compound; case; functional; remark; result
an extra Pt atom in hydrogenated amorphous silicon nitride (SiN:H) with 20% H; charge -1, Fermi level at mid-gap, mean over cells' lowest sites; DD-PBE0 on r2SCAN geometries; "not checked against measurements; the glass is a bond-switching model; the glass settled further in some cells; charge or spin leaves the guest in some cells"; solution energy (against a free Pt atom) -3.45 eV
B adatom overlayer on Ir(100); A = 1.19 nm²; rev-vdW-DF2; the surface itself rearranges; "mean formation energy per adsorbate (15.9 per nm², against BH3(g) and H2(g)) -1.79 eV; mean formation energy per adsorbate (20.1 per nm², against BH3(g) and H2(g)) -1.68 eV; mean formation energy per adsorbate (23.5 per nm², against BH3(g) and H2(g)) -1.33 eV"
borophosphosilicate glass with a 3:2:14 molar ratio of boron to phosphorus to silicon (model composition Si28B6P4O75); reaction B-O + CH3OH → B-OCH3 + H-O of one molecule with one B-O bond, at the saddle point for cleavage of one representative 1.36 Å bond between the attacked B, bound to 3 O, and the leaving O, bridging 1 B and 1 Si at 139°; r2SCAN+rVV10; the glass is a bond-switching model; "imaginary wavenumber with the rest of the glass held still 1155 cm-1; distance from the attacked B to the leaving O 1.61 Å; distance from the attacked B to the molecule's O 1.51 Å; distance from the molecule's O to the transferred H 1.27 Å; distance from the leaving O to the transferred H 1.19 Å"
gas-phase dissociative electron attachment e⁻ + La(NEtMe)2(OH) → La(NEtMe)2⁻ + OH; -; r2SCAN-D4//ωB97X-D3(BJ); not checked against measurements; thermochemical threshold energy at 0 K 4.63 eV